Calculated properties

Si0.5Ge0.5(100)-(2×1), with one H on each dimer atom, etch step (*Si)2(*SiH)GeH + H2O2(g) → (*Si)(*SiH)GeH(OH) + *Si(OH) (H2O2 breaking the Ge-Si back bond), site with one Ge atom initially bonded to one H (1.54 Å) and three Si (2.40, 2.41, 2.44 Å), 1.22 nm² surface cell by HSE06-D3(BJ)//r²SCAN+rVV10 (remark: not checked against measurements; one random arrangement of the alloy) => pre-reaction adsorption energy, negative for a bound state -0.27 eV, ΔE_rxn (separated reactants → product) -3.35 eV
α-cristobalite SiO2(101) surface with a single-silanol density of 4.9 nm⁻², reaction O-AlMe(OiPr)* + H → O-Al(OiPr)(CH2)* + H2 (hydrogen abstraction by a radical; following O-H* + AlMe2(OiPr) → O-AlMe(OiPr)* + CH4; the grafted Al is bonded to one O and one OH of the surface), 1.63 nm² surface cell by RPBE//r²SCAN+rVV10 (remark: not checked against measurements) => adsorption energy prior to reaction, negative for binding 0.08 eV, reaction energy after desorption of the gaseous product, relative to the separated reactants -0.17 eV, energy of reaction from isolated reactants to adsorbed products, before any product desorbs -0.15 eV, energy cost of desorbing the gaseous product from the surface -0.02 eV
NH2/NH-terminated β-Si3N4(0001) (6.0 NH2 nm⁻², 6.0 NH nm⁻²), reaction N-Si(SiCl3)Cl2* + H → N-Si(SiCl3)Cl* + HCl (ligand's removal by a hydrogen atom; following N-H* + Si2Cl6 → N-Si(SiCl3)Cl2* + HCl; the grafted Si is bonded to one NH of the surface; SiCl3 = trichlorosilyl), 1.50 nm² surface cell by ωB97M-V//r²SCAN+rVV10 with a CCSD(T) cluster correction (remark: not checked against measurements) => adsorption energy prior to reaction, negative for binding 0.03 eV, reaction energy after desorption of the gaseous product, relative to the separated reactants 0.17 eV, energy of reaction from isolated reactants to adsorbed products, before any product desorbs 0.02 eV, energy cost of desorbing the gaseous product from the surface 0.15 eV
hydrogen-terminated silicon (111) with one Si-H bond per top-layer atom, etch step (*Si)SiI3 + H2O(g) → *SiH + SiI3(OH)(g) (H2O breaking the last Si-Si back bond), 1.15 nm² surface cell by HSE06-D3(BJ)//r²SCAN+rVV10 (remark: not checked against measurements) => pre-reaction adsorption energy (negative = favorable) -0.21 eV, relative energy of the separated products (separated reactants = 0) 0.03 eV, ΔE_rxn from isolated reactants to adsorbed products (before desorption) -0.56 eV, energy required to desorb the volatile reaction product 0.59 eV